Calculations on the reaction SiH2Cl2(g) → SiH2Cl* + Cl* (dissociative adsorption) at two neighbouring atoms of a step's edge (bare Si and bare Si) on otherwise H-covered Si(001)-2×1 with unrebonded SB steps (4.73 nm² cell) with HSE06-D3(BJ)//r2SCAN+rVV10 (remark: r2SCAN+rVV10 missed its lab check on barriers; a spin crossing wasn't calculated) yield an E$_a$ (relative to the adsorbed state) of 0.18 eV, a saddle-point energy relative to the separated reactants of -0.35 eV, a reverse barrier of 2.20 eV and an energetic span δE, max(E$_j$ − E$_i$) with state j after state i of 0.18 eV. Calculations on the reaction RuO2(OH)(μ-O)* + H2 → RuHO(OH)2(μ-O)* on methylated amorphous SiO2 (a model of SiOCH), with 2.8 Si-CH3 and 1.4 OH per nm², carrying the product of C-H* + RuO4 → C-(RuO4·H)* (1.45 nm² cell) with rev-vdW-DF2//r2SCAN+rVV10 (remark: not checked against measurements; one patch of a glass that a learned potential made; the slab may have a lower form) yield an activation energy E$_a$ referenced to the adsorbed state of 1.13 eV, an E$_{TS}$ − E(separated reactants) of 1.08 eV and a reaction energy with the products still adsorbed, referenced to the separated reactants of -0.67 eV. Calculations on the reaction AsHC(CH3)3* → AsH2* + CH2C(CH3)2(g) (β-hydride elimination; the group's β H atom goes to the As atom that bore the alkyl) at the two atoms of one dimer (Ge-AsHC(CH3)3 and Ge-H) on 2×1-reconstructed Si(001) with a single atomic layer of Ge at the surface, otherwise H-saturated (2.36 nm² cell) with r2SCAN+rVV10 (remark: not checked against measurements; a lower path may exist; a structure isn't fully relaxed) yield an E$_a$ of 2.21 eV and a backward barrier from the adsorbed products of 1.23 eV.